At the r²SCAN+rVV10 level, MgZn3SSe3 (Cm) shows a calculated width of the largest electronic gap close to EF of 2.290 eV and a calculated E_gap (HOMO-LUMO) of 2.290 eV.
At the DFT (LDA) level, As3 In4 Na4 P1 (P1, no. 1) (remark: doubtful: it includes the strain energy of another functional's geometry) shows an enthalpy of formation of -0.33 eV per atom.
At the MACE-MPA-0 (machine-learned potential) level, Co1 Ga1 Mn1 Rh1 (F-43m, no. 216) shows a lowest optical phonon frequency at Γ (imaginary shown as negative) of 194.9 1/cm.
At the DFT-r2SCAN level, the (11-20) facet of F6 Rh1 Sr1 (R-3m, no. 166) (d_slab = 10.8 Å) (remark: doubtful: the smearing may have much effect on the result) shows a CBM depth below vacuum of 7.70 eV.